Relaxed structures from a DFT study of interstitial Ta at the 90° Shockley partial in Si (Fd-3m)

They can include metastable forms and reference structures, such as a clean host or a free molecule. Learned potentials proposed many of the starting structures, and made any amorphous part.

The defect in the dipole's cell (Si576Ta, charge -1), relaxed in r2SCAN:
577
Lattice="18.8433 -18.9121 -0.0004 21.0148 18.9121 -0.0003 0 0 15.3992" pbc="T T T"
Si 16.463 -12.992 0.042
Si 23.088 -12.994 0.045
Si 18.676 -12.207 0.037
Si 25.26 -12.158 0.039
Si 11.921 -9.888 0.022
Si 7.473 -6.671 0.045
Si 9.701 -5.798 0.042
Si 30.717 5.668 0.008
Si 32.936 6.612 0.038
Si 28.496 9.839 0.023
Si 15.142 12.217 0.025
Si 21.749 12.209 0.034
Si 17.33 13.013 0.038
Si 23.967 12.992 0.043
Si 21.02 -16.155 0.098
Si 16.577 -15.352 0.087
Si 9.692 -3.38 0.064
Si 5.067 -2.754 0.103
Si 31.713 -2.682 0.129
Si 35.387 2.753 0.118
Si 8.653 2.898 0.128
Si 30.882 3.194 0.071
Si 4.351 3.566 0.1
Si 17.233 15.364 0.092
Si 23.87 15.353 0.086
Si 19.415 16.162 0.092
Si 37.966 -0.391 0.178
Si 2.493 0.399 0.186
Si 4.748 -0.396 0.255
Si 35.713 0.404 0.252
Si 31.01 -0.404 0.504
Si 9.095 0.619 0.529
Si 11.361 0.631 1.424
Si 28.918 -0.675 1.669
Si 15.734 -0.396 1.694
Si 24.629 0.394 1.736
Si 26.367 -3.633 1.838
Si 13.141 -3.479 1.822
Si 19.88 -3.545 1.837
Si 15.439 -2.743 1.821
Si 22.112 -2.743 1.835
Si 22.375 -0.392 1.781
Si 17.992 0.399 1.762
Si 18.278 2.75 1.819
Si 24.995 2.734 1.811
Si 11.779 2.914 1.784
Si 27.321 3.452 1.818
Si 13.991 3.604 1.804
Si 20.516 3.55 1.831
Si 14.052 5.943 1.845
Si 21.937 -9.856 1.92
Si 15.294 -9.842 1.925
Si 28.519 -9.793 1.873
Si 17.523 -9.057 1.917
Si 24.129 -9.055 1.914
Si 10.813 -9.044 1.946
Si 30.729 -6.782 1.878
Si 17.549 -6.695 1.877
Si 24.135 -6.718 1.877
Si 26.333 -5.957 1.862
Si 13.078 -5.862 1.875
Si 19.779 -5.904 1.873
Si 28.562 -2.953 1.863
Si 27.353 5.837 1.872
Si 20.627 5.91 1.867
Si 29.617 6.582 1.921
Si 16.253 6.723 1.863
Si 22.863 6.695 1.875
Si 9.688 6.803 1.864
Si 29.616 8.998 1.939
Si 16.269 9.072 1.9
Si 22.895 9.058 1.914
Si 11.902 9.815 1.875
Si 25.129 9.836 1.924
Si 18.471 9.862 1.914
Si 17.714 -16.145 2.02
Si 19.907 -15.354 2.016
Si 13.103 -13.019 1.973
Si 19.79 -13 1.969
Si 15.326 -12.21 1.961
Si 21.984 -12.207 1.964
Si 10.823 -6.636 1.952
Si 6.317 -5.896 1.974
Si 32.888 -5.92 1.952
Si 32.806 -3.576 2.001
Si 6.245 -3.522 2.014
Si 8.465 -2.655 2.025
Si 34.965 -2.75 2.022
Si 5.449 2.766 2.035
Si 34.24 3.532 2.044
Si 7.574 3.661 2.04
Si 7.512 5.993 1.97
Si 18.431 12.216 1.956
Si 25.105 12.209 1.961
Si 20.633 13.003 1.964
Si 20.531 15.358 2.009
Si 22.731 16.147 2.018
Si 1.424 -0.403 2.104
Si 39.034 0.408 2.097
Si 32.05 2.671 2.084
Si 34.567 -0.411 2.156
Si 5.817 0.419 2.202
Si 32.27 0.324 2.33
Si 8.094 -0.315 2.387
Si 12.37 -0.305 3.419
Si 27.949 0.298 3.572
Si 14.661 0.409 3.593
Si 12.019 -2.649 3.738
Si 19.062 -0.397 3.697
Si 25.682 -0.405 3.656
Si 21.314 0.408 3.71
Si 14.995 2.754 3.721
Si 21.612 2.758 3.748
Si 23.884 3.538 3.745
Si 17.214 3.551 3.745
Si 10.777 3.762 3.735
Si 18.636 -9.845 3.847
Si 25.223 -9.828 3.843
Si 14.165 -9.054 3.845
Si 20.849 -9.053 3.841
Si 27.418 -9.051 3.802
Si 14.191 -6.673 3.806
Si 20.871 -6.695 3.804
Si 27.414 -6.734 3.789
Si 29.635 -6.06 3.798
Si 16.443 -5.905 3.797
Si 23.083 -5.894 3.799
Si 29.631 -3.761 3.781
Si 16.539 -3.541 3.754
Si 23.174 -3.538 3.767
Si 18.797 -2.75 3.757
Si 25.39 -2.753 3.753
Si 28.409 2.635 3.76
Si 17.316 5.911 3.784
Si 23.973 5.902 3.793
Si 10.782 6.068 3.776
Si 12.999 6.749 3.776
Si 19.535 6.704 3.795
Si 26.231 6.658 3.801
Si 26.256 9.041 3.842
Si 12.999 9.069 3.8
Si 19.564 9.062 3.833
Si 21.782 9.849 3.843
Si 15.188 9.866 3.83
Si 21.024 -16.155 3.948
Si 16.591 -15.35 3.945
Si 16.465 -12.992 3.892
Si 23.089 -12.995 3.894
Si 18.677 -12.205 3.887
Si 25.259 -12.16 3.889
Si 11.928 -9.859 3.874
Si 7.473 -6.671 3.889
Si 9.702 -5.798 3.888
Si 9.693 -3.38 3.912
Si 30.746 3.375 3.919
Si 4.353 3.565 3.95
Si 30.719 5.785 3.882
Si 32.951 6.655 3.89
Si 28.497 9.838 3.863
Si 15.147 12.206 3.869
Si 21.749 12.209 3.883
Si 17.331 13.013 3.885
Si 23.967 12.991 3.891
Si 17.23 15.364 3.934
Si 23.871 15.351 3.934
Si 19.412 16.162 3.939
Si 31.751 -2.862 3.97
Si 5.067 -2.753 3.95
Si 37.938 -0.393 4.012
Si 2.503 0.401 4.029
Si 35.405 2.756 3.959
Si 8.654 2.897 3.977
Si 4.754 -0.396 4.101
Si 35.672 0.395 4.053
Si 31.31 -0.583 4.351
Si 9.095 0.618 4.378
Si 11.36 0.631 5.274
Si 29.065 -0.616 5.359
Si 15.732 -0.393 5.545
Si 22.384 -0.387 5.636
Si 17.989 0.402 5.612
Si 24.639 0.402 5.597
Si 11.777 2.913 5.634
Si 28.52 -9.795 5.723
Si 30.733 -6.784 5.731
Si 17.551 -6.694 5.727
Si 24.158 -6.694 5.727
Si 13.078 -5.857 5.726
Si 19.781 -5.902 5.723
Si 26.362 -5.924 5.71
Si 26.422 -3.587 5.678
Si 13.14 -3.475 5.673
Si 19.882 -3.542 5.688
Si 28.638 -2.9 5.679
Si 15.438 -2.74 5.671
Si 22.114 -2.738 5.686
Si 24.971 2.746 5.676
Si 18.282 2.752 5.665
Si 27.277 3.477 5.682
Si 13.989 3.603 5.653
Si 20.523 3.551 5.677
Si 14.052 5.942 5.696
Si 20.627 5.911 5.715
Si 27.339 5.857 5.731
Si 16.252 6.725 5.714
Si 22.863 6.694 5.722
Si 9.689 6.801 5.715
Si 11.903 9.814 5.727
Si 13.099 -13.019 5.819
Si 19.797 -12.994 5.817
Si 15.325 -12.211 5.81
Si 21.992 -12.198 5.813
Si 15.294 -9.841 5.775
Si 21.948 -9.845 5.77
Si 17.524 -9.056 5.766
Si 10.812 -9.03 5.799
Si 24.142 -9.037 5.763
Si 10.822 -6.626 5.804
Si 32.907 -5.959 5.814
Si 6.316 -5.892 5.818
Si 7.513 5.992 5.82
Si 29.597 6.63 5.791
Si 29.606 9.031 5.797
Si 16.269 9.074 5.754
Si 22.895 9.058 5.762
Si 25.13 9.836 5.772
Si 18.471 9.862 5.763
Si 18.432 12.215 5.803
Si 25.105 12.208 5.81
Si 20.633 13.003 5.812
Si 17.727 -16.142 5.869
Si 19.918 -15.349 5.867
Si 32.841 -3.629 5.88
Si 6.244 -3.52 5.86
Si 34.98 -2.752 5.872
Si 8.465 -2.655 5.873
Si 1.429 -0.403 5.939
Si 39.042 0.409 5.918
Si 31.974 2.659 5.864
Si 5.452 2.766 5.883
Si 34.197 3.523 5.854
Si 7.577 3.661 5.89
Si 20.531 15.358 5.856
Si 22.732 16.146 5.865
Si 34.629 -0.402 6.019
Si 5.819 0.418 6.051
Si 8.095 -0.315 6.237
Si 32.343 0.321 6.202
Si 12.368 -0.304 7.27
Si 28.07 0.301 7.355
Si 14.658 0.41 7.443
Si 19.061 -0.396 7.546
Si 25.758 -0.396 7.479
Si 27.423 -6.722 7.638
Si 29.641 -6.039 7.645
Si 16.443 -5.902 7.646
Si 23.093 -5.885 7.646
Si 29.648 -3.733 7.625
Si 16.538 -3.539 7.603
Si 23.192 -3.529 7.61
Si 18.796 -2.749 7.606
Si 25.415 -2.738 7.593
Si 12.018 -2.647 7.589
Si 21.312 0.409 7.558
Si 28.409 2.651 7.599
Si 14.993 2.754 7.569
Si 21.603 2.76 7.603
Si 23.869 3.544 7.607
Si 17.213 3.552 7.591
Si 10.778 3.76 7.587
Si 17.316 5.912 7.635
Si 23.966 5.907 7.646
Si 10.782 6.066 7.627
Si 13 6.748 7.628
Si 19.535 6.704 7.643
Si 16.47 -12.986 7.738
Si 23.092 -12.991 7.744
Si 18.682 -12.2 7.735
Si 25.262 -12.155 7.739
Si 11.929 -9.851 7.723
Si 18.641 -9.84 7.696
Si 25.228 -9.822 7.692
Si 14.167 -9.049 7.694
Si 20.854 -9.047 7.689
Si 27.423 -9.043 7.65
Si 7.468 -6.653 7.74
Si 14.191 -6.669 7.656
Si 20.879 -6.689 7.652
Si 9.701 -5.792 7.741
Si 30.742 3.391 7.741
Si 30.719 5.803 7.726
Si 26.224 6.666 7.66
Si 32.954 6.664 7.737
Si 26.252 9.049 7.697
Si 13 9.068 7.653
Si 19.565 9.062 7.682
Si 21.783 9.849 7.692
Si 15.19 9.862 7.691
Si 28.487 9.866 7.715
Si 15.153 12.2 7.743
Si 21.75 12.209 7.731
Si 17.337 13.008 7.737
Si 23.968 12.991 7.74
Si 21.034 -16.154 7.794
Si 16.578 -15.345 7.778
Si 9.692 -3.376 7.764
Si 31.776 -2.858 7.824
Si 5.069 -2.756 7.8
Si 37.989 -0.388 7.848
Si 35.383 2.767 7.787
Si 8.654 2.897 7.829
Si 4.361 3.568 7.799
Si 17.235 15.358 7.787
Si 23.872 15.352 7.782
Si 19.417 16.161 7.788
Si 4.752 -0.398 7.949
Si 2.501 0.4 7.872
Si 35.751 0.416 7.887
Si 31.364 -0.573 8.203
Si 9.094 0.617 8.23
Si 11.359 0.63 9.127
Si 29.108 -0.601 9.219
Si 15.729 -0.394 9.393
Si 24.671 0.393 9.423
Si 26.429 -3.576 9.524
Si 13.139 -3.475 9.523
Si 19.887 -3.54 9.533
Si 28.644 -2.881 9.526
Si 15.436 -2.741 9.521
Si 22.122 -2.737 9.529
Si 22.403 -0.388 9.469
Si 17.986 0.402 9.46
Si 24.973 2.739 9.526
Si 18.272 2.752 9.514
Si 11.779 2.912 9.486
Si 27.283 3.463 9.535
Si 13.992 3.603 9.505
Si 20.507 3.554 9.525
Si 14.053 5.942 9.548
Si 15.298 -9.834 9.623
Si 21.95 -9.842 9.619
Si 28.522 -9.791 9.572
Si 17.528 -9.052 9.615
Si 10.811 -9.029 9.65
Si 24.145 -9.033 9.612
Si 30.734 -6.771 9.58
Si 17.553 -6.69 9.575
Si 24.162 -6.689 9.575
Si 13.078 -5.856 9.576
Si 19.784 -5.899 9.57
Si 26.367 -5.915 9.557
Si 20.623 5.913 9.566
Si 27.339 5.85 9.581
Si 16.254 6.722 9.568
Si 22.858 6.699 9.574
Si 29.585 6.657 9.624
Si 9.69 6.804 9.564
Si 29.599 9.048 9.637
Si 16.271 9.07 9.612
Si 22.893 9.062 9.614
Si 11.904 9.823 9.576
Si 25.127 9.84 9.626
Si 18.474 9.859 9.614
Si 17.729 -16.14 9.702
Si 19.919 -15.347 9.707
Si 13.109 -13.005 9.665
Si 19.799 -12.992 9.665
Si 15.333 -12.202 9.657
Si 21.993 -12.196 9.662
Si 10.822 -6.626 9.654
Si 6.315 -5.893 9.677
Si 32.902 -5.93 9.677
Si 6.243 -3.52 9.716
Si 8.464 -2.654 9.726
Si 34.98 -2.749 9.717
Si 31.989 2.691 9.674
Si 5.45 2.766 9.736
Si 34.208 3.543 9.698
Si 7.576 3.662 9.741
Si 7.513 5.994 9.67
Si 18.436 12.212 9.655
Si 25.103 12.212 9.662
Si 20.636 13.002 9.663
Si 20.535 15.357 9.705
Si 22.735 16.147 9.715
Si 32.824 -3.589 9.767
Si 1.44 -0.402 9.791
Si 34.703 -0.389 9.821
Si 39.06 0.414 9.769
Si 5.812 0.417 9.903
Si 32.469 0.382 9.978
Si 8.09 -0.315 10.088
Si 12.368 -0.306 11.121
Si 28.062 0.27 11.206
Si 25.74 -0.403 11.331
Si 14.659 0.408 11.295
Si 25.407 -2.745 11.441
Si 12.018 -2.65 11.44
Si 19.064 -0.398 11.387
Si 21.317 0.407 11.393
Si 14.995 2.752 11.422
Si 21.589 2.759 11.443
Si 17.214 3.549 11.446
Si 23.848 3.543 11.442
Si 10.778 3.763 11.436
Si 18.64 -9.841 11.545
Si 25.228 -9.821 11.541
Si 14.168 -9.049 11.543
Si 20.853 -9.049 11.538
Si 27.424 -9.039 11.498
Si 14.192 -6.67 11.505
Si 20.876 -6.691 11.5
Si 27.424 -6.717 11.485
Si 29.643 -6.024 11.492
Si 16.444 -5.903 11.495
Si 23.088 -5.889 11.494
Si 29.65 -3.714 11.473
Si 16.539 -3.54 11.451
Si 23.186 -3.533 11.457
Si 18.797 -2.75 11.452
Si 28.406 2.638 11.467
Si 30.739 3.452 11.533
Si 30.709 5.839 11.542
Si 17.318 5.908 11.487
Si 23.964 5.905 11.493
Si 10.782 6.069 11.477
Si 19.535 6.704 11.497
Si 26.223 6.661 11.509
Si 12.999 6.753 11.478
Si 26.252 9.044 11.546
Si 12.999 9.075 11.503
Si 19.565 9.063 11.536
Si 21.783 9.85 11.545
Si 15.188 9.87 11.542
Si 21.02 -16.153 11.646
Si 16.601 -15.343 11.618
Si 16.472 -12.985 11.586
Si 23.09 -12.992 11.593
Si 18.683 -12.199 11.584
Si 25.262 -12.155 11.588
Si 11.931 -9.853 11.573
Si 7.47 -6.668 11.597
Si 9.7 -5.798 11.593
Si 9.691 -3.38 11.615
Si 35.417 2.765 11.613
Si 4.352 3.567 11.649
Si 32.957 6.663 11.583
Si 28.492 9.844 11.577
Si 15.147 12.212 11.597
Si 21.75 12.21 11.584
Si 17.336 13.008 11.585
Si 23.967 12.993 11.594
Si 17.24 15.357 11.628
Si 23.871 15.353 11.636
Si 19.423 16.16 11.638
Si 5.067 -2.753 11.653
Si 31.73 -2.72 11.679
Si 38.007 -0.39 11.699
Si 2.494 0.401 11.732
Si 35.778 0.418 11.721
Si 8.654 2.898 11.678
Si 4.748 -0.396 11.805
Si 31.316 -0.378 11.873
Si 9.092 0.618 12.08
Si 11.359 0.63 12.976
Si 28.884 -0.767 13.126
Si 15.735 -0.397 13.243
Si 22.379 -0.389 13.317
Si 17.994 0.398 13.308
Si 24.631 0.395 13.256
Si 11.778 2.913 13.335
Si 28.521 -9.786 13.422
Si 30.73 -6.759 13.43
Si 17.55 -6.694 13.425
Si 24.136 -6.718 13.425
Si 26.336 -5.96 13.409
Si 13.076 -5.863 13.426
Si 19.78 -5.903 13.42
Si 26.364 -3.636 13.379
Si 13.14 -3.48 13.373
Si 19.882 -3.543 13.381
Si 28.58 -3.019 13.41
Si 15.438 -2.744 13.37
Si 22.114 -2.74 13.376
Si 18.279 2.749 13.367
Si 24.93 2.738 13.36
Si 32.055 2.824 13.387
Si 20.517 3.55 13.38
Si 27.224 3.453 13.362
Si 13.991 3.603 13.354
Si 27.333 5.838 13.426
Si 14.052 5.942 13.396
Si 20.627 5.91 13.417
Si 16.254 6.721 13.416
Si 22.862 6.695 13.425
Si 9.69 6.808 13.413
Si 11.902 9.833 13.425
Si 13.108 -13.015 13.514
Si 19.791 -12.999 13.517
Si 15.332 -12.208 13.507
Si 21.986 -12.206 13.512
Si 21.938 -9.855 13.469
Si 15.296 -9.84 13.472
Si 17.525 -9.056 13.465
Si 24.131 -9.054 13.462
Si 10.809 -9.046 13.503
Si 10.821 -6.637 13.506
Si 6.316 -5.895 13.527
Si 32.887 -5.889 13.515
Si 34.283 3.53 13.539
Si 7.513 5.996 13.519
Si 29.597 6.589 13.495
Si 29.606 9.002 13.501
Si 16.271 9.069 13.458
Si 22.895 9.059 13.464
Si 25.129 9.837 13.476
Si 18.472 9.863 13.465
Si 18.433 12.217 13.508
Si 25.104 12.209 13.513
Si 20.634 13.004 13.515
Si 17.711 -16.144 13.564
Si 19.905 -15.354 13.564
Si 6.244 -3.522 13.566
Si 32.787 -3.531 13.597
Si 34.978 -2.776 13.563
Si 8.463 -2.654 13.576
Si 39.035 0.409 13.642
Si 5.448 2.767 13.584
Si 7.575 3.663 13.59
Si 20.533 15.359 13.56
Si 22.732 16.149 13.568
Si 1.425 -0.401 13.652
Si 34.789 -0.42 13.684
Si 32.611 0.384 13.659
Si 5.813 0.419 13.754
Si 8.091 -0.315 13.938
Ta 30.288 1.056 13.981
Si 12.371 -0.306 14.969
Si 14.662 0.408 15.143
Si 19.063 -0.4 15.243
Si 25.643 -0.425 15.178
Si 27.903 0.22 15.191
Si 28.363 2.577 15.238
Si 27.417 -6.723 15.34
Si 16.44 -5.91 15.345
Si 23.076 -5.902 15.346
Si 16.538 -3.545 15.302
Si 23.164 -3.547 15.31
Si 18.797 -2.753 15.304
Si 25.379 -2.773 15.298
Si 12.019 -2.65 15.289
Si 21.315 0.406 15.252
Si 14.995 2.753 15.27
Si 21.601 2.756 15.304
Si 17.215 3.548 15.295
Si 23.865 3.538 15.306
Si 10.777 3.763 15.285
Si 17.318 5.907 15.335
Si 23.969 5.901 15.345
Si 10.782 6.069 15.325
Si 19.535 6.703 15.346
Si 12.999 6.752 15.324
Si 12.998 9.073 15.347
Si 18.634 -9.847 15.396
Si 25.225 -9.825 15.392
Si 14.159 -9.067 15.394
Si 20.846 -9.057 15.389
Si 27.421 -9.043 15.35
Si 14.187 -6.682 15.355
Si 20.866 -6.699 15.351
Si 29.637 -6.032 15.352
Si 29.649 -3.724 15.366
Si 26.228 6.656 15.358
Si 26.255 9.04 15.396
Si 19.565 9.062 15.384
Si 21.783 9.849 15.394
Si 15.185 9.874 15.381
